Calculated properties

[r2SCAN] HfWTaC3 in P-3m1, at 15 GPa: volume = 11 Å³ per atom